Simulation summary

Compound & Symmetry & Theory & Color coordinate L* & Color coordinate a* & CIELAB b* & CIE 1976 a,b chroma \\
\hline
Au1 Ga2 Ti1 & Cmcm & DFT-r2SCAN & 79 & 2 & 3 & 4 \\
Rh3Zn4 & R-3 & DFT-r2SCAN & 80 & 0.00 & 4 & 4 \\
O4 Pd1 Sr2 & I4/mmm & DFT-r2SCAN & 51 & 13 & 11 & 17 \\
Y2Ir7B3 & P6/mmm & DFT-r2SCAN & 78 & 1 & 0.00 & 1 \\
Ag1 Al12 Ga3 & P4/mmm & DFT-r2SCAN & 97 & 0.00 & 0.00 & 0.00 \\
Sc2RhCuAl4 & Amm2 & DFT-r2SCAN & 78 & 0.00 & 7 & 7 \\
LaAu3Ga3 & Pmmn & DFT-r2SCAN & 79 & 3 & -1 & 3 \\
B1 Pd3 Sr1 & I4mm & DFT-r2SCAN & 77 & -1 & 2 & 2 \\
Au2 Ga2 Y1 & P4/nmm & DFT-r2SCAN & 79 & 0.00 & 9 & 9 \\
Bi2 Sc6 Zn1 & P$\bar{6}$2m & DFT-r2SCAN & 70 & 4 & 4 & 6 \\
Cu1 Zn1 Zr1 & P$\bar{6}$m2 & DFT-r2SCAN & 84 & -1 & 9 & 9 \\
RhIr & C2/m & DFT-r2SCAN & 91 & -1 & 1 & 2 \\
B6 Rh8 Sr3 & Fmmm & DFT-r2SCAN & 73 & 0.00 & 4 & 4 \\
Hf1 Ni5 P2 & Immm & DFT-r2SCAN & 76 & 0.00 & 11 & 11 \\
Ag3 Au1 La4 & Pm & DFT-r2SCAN & 79 & 3 & 11 & 11 \\
CaIn7 & Fm-3m & DFT-r2SCAN & 95 & 1 & 1 & 1 \\
Hf2 Mg1 Pd9 & P4/mmm & DFT-r2SCAN & 81 & -1 & -4 & 4 \\
Ga7 In2 Sn1 & Cmmm & DFT-r2SCAN & 93 & 0.00 & -1 & 1 \\
B4 Ir5 La2 & Fmmm & DFT-r2SCAN & 76 & 1 & 4 & 4 \\
Ni2PdGe4 & R-3m & DFT-r2SCAN & 79 & 1 & -3 & 3 \\
Co2 Nd1 Si2 & I4/mmm & DFT-r2SCAN & 70 & -2 & 4 & 4 \\
Si3 Sr2 Zn2 & Cmcm & DFT-r2SCAN & 76 & -2 & -4 & 4 \\
Ba2 O6 Pa1 Pd1 & P4/mmm & DFT-r2SCAN & 47 & 22 & 17 & 28 \\
Cu2 Mg3 Pt1 & P$\bar{3}$m1 & DFT-r2SCAN & 89 & 0.00 & 3 & 3 \\
Ba3 O9 Sc1 Ti2 & P$\bar{3}$m1 & DFT-r2SCAN & 44 & 0.00 & -4 & 4 \\
CaYCuZn & F-43m & DFT-r2SCAN & 66 & 6 & -5 & 8 \\
Al4 Ir2 La1 Pd1 & R$\bar{3}$m & DFT-r2SCAN & 78 & -2 & 5 & 5 \\
Ga1 Ni2 Ti2 & Immm & DFT-r2SCAN & 78 & 1 & 0.00 & 1 \\
La1 N1 P1 Ru2 & Cmcm & DFT-r2SCAN & 78 & 0.00 & 6 & 6 \\
Mn1 O6 Te1 Tl1 & P312 & DFT-r2SCAN & 49 & 11 & -9 & 15 \\
CaPd8Cu4 & I4/mmm & DFT-r2SCAN & 79 & 1 & 3 & 3 \\
PdGa3 & Cmcm & DFT-r2SCAN & 85 & 1 & -4 & 4 \\